First-principles data

| Crystal | Symmetry | Case | Method | Remark | Result |
|---|---|---|---|---|---|
| tetragonal Nb5Mo3 | P4/mmm, No. 123 | +2% biaxial strain in the (100) plane | LDA | - | DOS within ~0.2 eV of EF 0.828 states/eV per atom |
| cubic MgIr2Ga | Fm-3m, No. 225 | - | LDA | - | DOS within ~0.2 eV of EF 0.282 states/eV per atom; mean Fermi speed 9.023 10⁵ m/s |
| monoclinic TiNb3B4 | Cm, No. 8 | - | HISS | - | DOS within ~0.2 eV of EF 0.180 states/eV per atom |
| tetragonal MoPtAl2 | P4/mmm, No. 123 | -1% biaxial strain in the (001) plane | r2SCAN-L | - | DOS within ~0.2 eV of EF 0.744 states/eV per atom; mean Fermi speed 2.907 10⁵ m/s; strain energy 0.910 meV atom⁻¹; average in-plane stress (tensile positive) -0.890 GPa |
| tetragonal Pt3Ni2Cd | P4/mmm, No. 123 | - | GGA-PBEsol | - | DOS within ~0.2 eV of EF 1.113 states/eV per atom; spin polarization near the Fermi level -42.09 %; modulus of rigidity (Hill average) 72.98 GPa; Hill Young's modulus EH 197.0 GPa; single-crystal elastic constant C11 324.0 GPa; single-crystal elastic constant C12 145.9 GPa |
| tetragonal MgIr2In | P4/mmm, No. 123 | - | vdW-DF2 | - | DOS within ~0.2 eV of EF 0.346 states/eV per atom; mean Fermi speed 7.458 10⁵ m/s |
| 2H-NbSe2 | - | +3% shear strain between [1-100] and [0001] | r²SCAN | - | DOS within ~0.2 eV of EF 0.926 states/eV per atom |
| tetragonal NiPdZn2As2 | P-4m2, No. 115 | -0.75% uniaxial strain along [100] | HSE | - | DOS within ~0.2 eV of EF 0.217 states/eV per atom; strain energy 0.230 meV atom⁻¹; uniaxial normal stress (compression negative) -0.558 GPa |
| trigonal In3AlN3P | P3m1, No. 156 | - | HISS+SOC | - | DOS within ~0.2 eV of EF 0.046 states/eV per atom |
| Heusler VRu2Si | - | - | LAK | not the ground state | DOS within ~0.2 eV of EF 0.547 states/eV per atom; mean Fermi speed 2.123 10⁵ m/s; spin polarization near the Fermi level 99.82 %; largest local spin magnetic moment μ_spin 1.065 Bohr magnetons |
| cubic V3Re | Fm-3m, No. 225 | - | GGA-PBEsol | - | DOS within ~0.2 eV of EF 0.919 states/eV per atom; mean Fermi speed 4.834 10⁵ m/s; orientationally averaged unscreened plasma frequency 7.280 eV; (ρλ)_avg over directions 5.566 10⁻¹⁶ Ω m² |
| In3IrAu2 | P4/mmm | - | r²SCAN | - | DOS within ~0.2 eV of EF 0.343 states/eV per atom |
| trigonal NiZn2 | P-3m1, No. 164 | - | r²SCAN | - | DOS within ~0.2 eV of EF 0.583 states/eV per atom; mean Fermi speed 5.066 10⁵ m/s |
| tetragonal FeAu2Rh | I-4m2, No. 119 | at 4 GPa | r2SCAN+rVV10 | - | DOS within ~0.2 eV of EF 0.435 states/eV per atom; mean Fermi speed 5.549 10⁵ m/s; spin polarization near the Fermi level -37.72 %; largest local spin magnetic moment μ_spin 3.429 Bohr magnetons |
| WTaRu6 | P-6m2 | - | GAM | - | DOS within ~0.2 eV of EF 1.414 states/eV per atom |
| tetragonal SrCuSi | P4/nmm, No. 129 | on the lattice of SrIrSi | HSE12s | - | DOS within ~0.2 eV of EF 0.337 states/eV per atom |
| orthorhombic La3P2O | Immm, No. 71 | - | HSE | - | DOS within ~0.2 eV of EF 0.238 states/eV per atom; modulus of rigidity (Hill average) 48.93 GPa; Hill Young's modulus EH 123.5 GPa; Voigt-Reuss-Hill Poisson ratio ν_VRH 0.262; longitudinal sound speed in the polycrystalline material 5.142 km s⁻¹; polycrystalline shear wave velocity 2.921 km s⁻¹ |
| rhombohedral Hf2Ta3Pt | R-3m, No. 166 | - | HSEsol | - | DOS within ~0.2 eV of EF 0.560 states/eV per atom |
| tetragonal ZnPbBi2 | I-42d, No. 122 | - | r2SCAN+SOC | - | DOS within ~0.2 eV of EF 0.193 states/eV per atom |
| orthorhombic Y2IrSi | Amm2, No. 38 | +2% uniaxial strain along [001] | mBEEF | - | DOS within ~0.2 eV of EF 0.637 states/eV per atom; mean Fermi speed 3.258 10⁵ m/s |
| tetragonal BaCrNiAs2 | I-4m2, No. 119 | +3.6% biaxial strain in the (100) plane | TASK | doubtful | DOS within ~0.2 eV of EF 0.494 states/eV per atom; spin polarization near the Fermi level 97.79 %; largest local spin magnetic moment μ_spin 3.462 Bohr magnetons |
| orthorhombic TiRhNiCu | Pmmm, No. 47 | on the lattice of HfRhNiCu | LDA | - | DOS within ~0.2 eV of EF 0.380 states/eV per atom; mean Fermi speed 2.426 10⁵ m/s; largest local spin magnetic moment μ_spin 0.000 Bohr magnetons |
| tetragonal CaTiPd2 | P4/mmm, No. 123 | on the lattice of CaTiNi2 | r²SCAN | - | DOS within ~0.2 eV of EF 0.766 states/eV per atom; orientationally averaged unscreened plasma frequency 4.610 eV; basal-plane Drude plasma energy ħω_p 5.026 eV; Drude ħω_p (c-axis component) 3.639 eV; (ρλ)_avg over directions 10.75 10⁻¹⁶ Ω m²; product of resistivity and electron mean free path in the ab plane 9.851 10⁻¹⁶ Ω m² |
| trigonal CdSn2Se2Te | P3m1, No. 156 | +1.5% biaxial strain in the (0001) plane | MS2 | - | DOS within ~0.2 eV of EF 0.022 states/eV per atom |